Simulation summary

At the DFT (r2SCAN) level, O8PaTh3 (P4/mmm) shows a crystal density of 10.12 g/cm3, an atomisation energy per atom of 8.00 eV atom⁻¹ and a density of states at the Fermi energy of 0.119 per eV per atom. At the DFT (PBE) level, B6CaMo2 (P6/mmm) shows a crystal density of 5.81 g/cm3, an atomisation energy per atom of 6.07 eV atom⁻¹ and a density of states at the Fermi energy of 0.46 per eV per atom. At the DFT (r2SCAN) level, FeIr6Mn3 (I4/mmm) shows a crystal density of 16.67 g/cm3, a decomposition energy (negative if stable) of 42 meV atom⁻¹, an atomisation energy per atom of 6.00 eV atom⁻¹ and a density of states at the Fermi energy of 0.75 per eV per atom. At the DFT (r2SCAN) level, Cl3ORe (C2/m) shows a crystal density of 4.44 g/cm3, a decomposition energy (negative if stable) of -15 meV atom⁻¹, an atomisation energy per atom of 3.96 eV atom⁻¹ and a density of states at the Fermi energy of 0.10 per eV per atom.